(010)-oriented Sc2TiSiO7 surface (Cm, no. 8), 8.8 Å slab by RPBE => CBM depth below vacuum 2.3 eV